DFT results

[r2SCAN ΔSCF on r2SCAN+rVV10 geometries] amorphous SiO2 with 4.1 OH per nm², C atom (in a molecule with no bond to the surface; bonded to 3 H and C) of intact adsorbed BuNH2, coverage 0.69 per nm² (remark: not checked against measurements; one small patch, and a learned potential made the glass; the surface is metastable, as it has a lower form): core-level C 1s binding-energy shift (relative to C bonded to 3 H and C in gaseous BuNH2) = -1.07 eV, initial-state part of the C 1s shift (relative to C bonded to 3 H and C in gaseous BuNH2) = -0.17 eV, final-state (screening) part of the C 1s shift (relative to C bonded to 3 H and C in gaseous BuNH2) = -0.90 eV
[HSE06 ΔSCF on r2SCAN+rVV10 geometries] F-terminated m-HfO2(-111) (18.3 F nm⁻²), C atom (in C2H6, which has no bond to the surface; bonded to 3 H and C; one of 2 alike) of reacted AlMe3 (split into CH3Al (on F) and C2H6 (with no bond to the surface)), adsorbed at a surface density of 0.76 × 10¹⁴ per cm² (remark: not checked against measurements; the surface is metastable, as it has a lower form; other products may be lower): C 1s CLS (reference: C bonded to 3 H and Al in TMAl gas) = 1.32 eV